First-principles data

Crystal	Space group	Method	Calculated electronic band gap [eV]
Al5GaP5Sb	P3m1	LDA	0.00